{"compound": "H-covered InN(0001)", "system": "reaction AlCH3(g) + H* → AlH(CH3)* (insertion in a surface bond) at a surface In atom, H on three top atoms in four, 1.30 nm² cell", "method": "r2SCAN+rVV10", "remark": "a carrier lies partly on the slab's underside", "length of the new Al-In bond in the product [Å]": 2.71, "length of the new Al-H bond in the product [Å]": 1.58}